Within r2SCAN, an H atom (neighbours Ga at 1.58 Å (which has 3 O), Zn at 1.95 Å (3 O); nearest O at 2.72 and 2.75 Å) at an O vacancy holding one H (charge -1; as H on metal; the missing O was bonded to 2 Ga and 1 Zn; nearest metals Zn at 1.6 Å, Ga at 1.8 Å, Ga at 1.9 Å, Zn at 3.2 Å and In at 3.3 Å) in InGaZnO₄ in the amorphous phase (remark: such values missed their lab check, which had only other elements; a learned potential made the glass; it may ionize in a larger cell; metals trap two of the electrons, and in HSE06 such forms are almost never as stable as charge +1) is found to have a C_Q(²H) of 0.081 MHz and a η_Q of 0.10.
An H atom (neighbours In at 1.96 Å (which has 5 O), In at 2.05 Å (5 O), In at 2.25 Å (5 O); nearest O at 2.69 and 2.73 Å) at an O vacancy holding one H (charge +1; as H on metal; the missing O was bonded to 3 In and 1 Ga; nearest metals In at 2.0 Å, In at 2.2 Å, In at 2.3 Å, Ga at 2.9 Å and In at 3.7 Å) in a-InGaO (In:Ga = 3:1) was studied in HSE06 on r²SCAN geometries (remark: such values missed their lab check, which had only other elements; a learned potential made the glass), where its C_Q(²H) equals -0.032 MHz and its η_Q equals 0.79.